DFT results

When V2NbC2 in No. 15 is calculated with PET-OMat-S (machine-learned potential), the volume is 11 Å³/atom.
We ran optB88-vdW on Ba2Au4ZnGaIn2 in No. 21 (biaxially strained by +2% in the (001) plane) and found that its volume is 26 Å³/atom.
When MgCd3S4 in P-43m (-0.8% biaxial strain in the (001) plane) is calculated with PET-OMat-S (machine-learned potential), the volume is 25 Å³/atom.
We ran PBEsol on BaCaOS in No. 186 and found that its volume is 25 Å³/atom.